[Al(C4H4O6)(H2O)4]⁺ in aqueous solution, octahedral, singlet, ligand bound by 1 alcohol O and 1 carboxyl O, protonated at alcohol O and carboxyl O; ligand, in any protonation state: L-tartrate
functional: ωB97M-V/SMD//B3LYP-D4 with 12 explicit outer waters
combined IAO charge of all outer-sphere H2O molecules: 0.41 e

[WO2(C2H4NO2)(OH)(H2O)](aq), octahedral, singlet, ligand bound by 1 O on N and 1 carbonyl O, protonated at amide N; ligand, in any protonation state: acetohydroxamate
functional: ωB97M-V/SMD//B3LYP-D4 with 12 explicit outer waters
combined IAO charge of all outer-sphere H2O molecules: 0.12 e

[TiOF4]²⁻ in aqueous solution, square pyramidal, singlet
functional: ωB97M-V/SMD//B3LYP-D4 with 12 explicit outer waters
combined IAO charge of all outer-sphere H2O molecules: -0.45 e

aqueous [Cu(C7H4O3)(H2O)4], octahedral, doublet, ligand bound by 1 carboxyl O and 1 phenolic O; ligand, in any protonation state: salicylate
functional: ωB97M-V/SMD//B3LYP-D4 with 12 explicit outer waters
combined IAO charge of all outer-sphere H2O molecules: 0.05 e

[MoO(O2)3]²⁻ in aqueous solution, roughly pentagonal bipyramidal, singlet, ligand bound by 6 O; ligand, in any protonation state: peroxide
functional: ωB97M-V/SMD//B3LYP-D4 with 12 explicit outer waters
combined IAO charge of all outer-sphere H2O molecules: -0.47 e

aqueous [Ni(C10H12N2O8)(H2O)]²⁻, octahedral, triplet, ligand bound by 2 amine N and 3 carboxyl O; ligand, in any protonation state: ethylenediaminetetraacetate
functional: ωB97M-V/SMD//B3LYP-D4 with 12 explicit outer waters
remark: a species may have a lower form
combined IAO charge of all outer-sphere H2O molecules: -0.61 e

[Fe(NH3)4(H2O)2]3+ in water, octahedral, sextet
functional: ωB97M-V/SMD//B3LYP-D4 with 12 explicit outer waters
combined IAO charge of all outer-sphere H2O molecules: 0.58 e

[In(C2H8N2)(H2O)4]3+ in water, octahedral, singlet, ligand bound by 2 amine N; ligand, in any protonation state: ethylenediamine
functional: ωB97M-V/SMD//B3LYP-D4 with 12 explicit outer waters
combined IAO charge of all outer-sphere H2O molecules: 0.71 e

[CeF(H2O)7]²⁺ in aqueous solution, dodecahedral, doublet
functional: ωB97M-V/SMD//B3LYP-D4 with 12 explicit outer waters
remark: a structure keeps a stray imaginary mode
combined IAO charge of all outer-sphere H2O molecules: 0.44 e

[Mn(NH3)5(H2O)]²⁺ in aqueous solution, octahedral, sextet
functional: ωB97M-V/SMD//B3LYP-D4 with 12 explicit outer waters
combined IAO charge of all outer-sphere H2O molecules: 0.22 e

aqueous [Ag(C3H4N2)(H2O)2]⁺, T-shaped, singlet, ligand bound by 1 ring N, protonated at ring N; ligand, in any protonation state: imidazole
functional: ωB97M-V/SMD//B3LYP-D4 with 12 explicit outer waters
combined IAO charge of all outer-sphere H2O molecules: 0.23 e

aqueous [CrO(O2)2(OH)]⁻, roughly pentagonal pyramidal, singlet, ligand bound by 4 O; ligand, in any protonation state: peroxide
functional: ωB97M-V/SMD//B3LYP-D4 with 12 explicit outer waters
combined IAO charge of all outer-sphere H2O molecules: -0.18 e

[GeF2(OH)4]²⁻ in aqueous solution, octahedral, singlet
functional: ωB97M-V/SMD//B3LYP-D4 with 12 explicit outer waters
combined IAO charge of all outer-sphere H2O molecules: -0.59 e

[SbCl(OH)5]⁻(aq), octahedral, singlet
functional: ωB97M-V/SMD//B3LYP-D4 with 12 explicit outer waters
combined IAO charge of all outer-sphere H2O molecules: -0.28 e

aqueous [Ti(C6H4O2)(OH)2(H2O)2], octahedral, singlet, ligand bound by 2 phenolic O; ligand, in any protonation state: catecholate
functional: ωB97M-V/SMD//B3LYP-D4 with 12 explicit outer waters
combined IAO charge of all outer-sphere H2O molecules: 0.12 e

[Cu(C4H4O6)(H2O)2]⁻(aq), roughly seesaw, singlet, ligand bound by 2 alcohol OH, protonated at coordinated alcohol O ×2; ligand, in any protonation state: L-tartrate
functional: ωB97M-V/SMD//B3LYP-D4 with 12 explicit outer waters
combined IAO charge of all outer-sphere H2O molecules: -0.22 e

[Cu(C2H3O2)(H2O)5]⁺ in aqueous solution, octahedral, doublet, ligand bound by 1 carboxyl O; ligand, in any protonation state: acetate
functional: ωB97M-V/SMD//B3LYP-D4 with 12 explicit outer waters
combined IAO charge of all outer-sphere H2O molecules: 0.24 e

[Zn(C3H4N2)2(H2O)4]²⁺ in aqueous solution, octahedral, singlet, ligand bound by 2 ring N, protonated at ring N ×2; ligand, in any protonation state: pyrazole
functional: ωB97M-V/SMD//B3LYP-D4 with 12 explicit outer waters
combined IAO charge of all outer-sphere H2O molecules: 0.47 e

aqueous [IrCl(H2O)5]³⁺, octahedral, doublet
functional: ωB97M-V/SMD//B3LYP-D4 with 12 explicit outer waters
combined IAO charge of all outer-sphere H2O molecules: 1.06 e

[CeF2(H2O)6]²⁺ in aqueous solution, dodecahedral, singlet
functional: ωB97M-V/SMD//B3LYP-D4 with 12 explicit outer waters
combined IAO charge of all outer-sphere H2O molecules: 0.63 e

[In(C7H6N2)(H2O)5]3+ in water, octahedral, singlet, ligand bound by 1 ring N, protonated at ring N; ligand, in any protonation state: benzimidazole
functional: ωB97M-V/SMD//B3LYP-D4 with 12 explicit outer waters
combined IAO charge of all outer-sphere H2O molecules: 0.76 e

aqueous [Co(H2PO2)(H2O)5]⁺, octahedral, quartet, ligand bound by 1 O; ligand, in any protonation state: hypophosphite
functional: ωB97M-V/SMD//B3LYP-D4 with 12 explicit outer waters
combined IAO charge of all outer-sphere H2O molecules: 0.25 e

[Y(HO2)(OH)(H2O)5]⁺ in aqueous solution, dodecahedral, singlet, ligand bound by 1 O and 1 OH, protonated at coordinated O; ligand, in any protonation state: peroxide
functional: ωB97M-V/SMD//B3LYP-D4 with 12 explicit outer waters
combined IAO charge of all outer-sphere H2O molecules: 0.21 e

aqueous [SiO(C2H3NO2)(OH)2]²⁻, tetrahedral, singlet, ligand bound by 1 O on N; ligand, in any protonation state: acetohydroxamate
functional: ωB97M-V/SMD//B3LYP-D4 with 12 explicit outer waters
combined IAO charge of all outer-sphere H2O molecules: -0.63 e

[MoOF(OH)2(H2O)2](aq), octahedral, doublet
functional: ωB97M-V/SMD//B3LYP-D4 with 12 explicit outer waters
combined IAO charge of all outer-sphere H2O molecules: 0.17 e

[Cu(C5H7O2)(OH)(H2O)3](aq), octahedral, doublet, ligand bound by 2 carbonyl O; ligand, in any protonation state: acetylacetonate
functional: ωB97M-V/SMD//B3LYP-D4 with 12 explicit outer waters
combined IAO charge of all outer-sphere H2O molecules: -0.11 e

[WO2(H3SiO4)(OH)(H2O)2](aq), octahedral, singlet, ligand bound by 1 O, protonated at O ×3; ligand, in any protonation state: silicate
functional: ωB97M-V/SMD//B3LYP-D4 with 12 explicit outer waters
combined IAO charge of all outer-sphere H2O molecules: 0.27 e

[Hg(SO4)(H2O)5](aq), octahedral, singlet, ligand bound by 1 sulfuryl O; ligand, in any protonation state: sulfate
functional: ωB97M-V/SMD//B3LYP-D4 with 12 explicit outer waters
combined IAO charge of all outer-sphere H2O molecules: 0.09 e

aqueous [NiCl2(H2O)4]⁺, octahedral, doublet
functional: ωB97M-V/SMD//B3LYP-D4 with 12 explicit outer waters
combined IAO charge of all outer-sphere H2O molecules: 0.45 e

[ZrCl(OH)(H2O)6]²⁺ in aqueous solution, dodecahedral, singlet
functional: ωB97M-V/SMD//B3LYP-D4 with 12 explicit outer waters
combined IAO charge of all outer-sphere H2O molecules: 0.66 e

[Ga(H3SiO4)2(H2O)4]⁺ in aqueous solution, octahedral, singlet, ligand bound by 2 O, protonated at O ×6; ligand, in any protonation state: silicate
functional: ωB97M-V/SMD//B3LYP-D4 with 12 explicit outer waters
combined IAO charge of all outer-sphere H2O molecules: 0.57 e

[Zn(C6H5O)(H2O)5]⁺ in aqueous solution, octahedral, singlet, ligand bound by 1 phenolic O; ligand, in any protonation state: phenolate
functional: ωB97M-V/SMD//B3LYP-D4 with 12 explicit outer waters
combined IAO charge of all outer-sphere H2O molecules: 0.23 e